DFT results

## H_fcc/Ru(0001) at θ_H = 1, C atom (in a molecule with no bond to the surface; bonded to 3 H and Si; one of 3 alike) of intact adsorbed SiMe3(NMe2), surface coverage 0.99 nm⁻²
r²SCAN+rVV10 results
bond length C-H: 1.09 Å
bond length C-Si: 1.86 Å
height above the adsorbate-free surface's top heavy atom: 4.0 Å